First-principles data

1. hexagonal GaN, Pt dopant on a Ga site, charge +1, spin 1, about Cs symmetry, nucleus: Ga with 4 N at 1.93 to 1.99 Å, 3.24 Å from the atom with the most spin, mean of 2 alike: PBEsol on HSE06 geometries (remark: the ground state is unsure) ⁶⁹Ga nuclear quadrupole coupling eQV_zz/h 14.7 MHz, ∫(ρ↑ − ρ↓) dV over the atom's Voronoi cell 0.009 electrons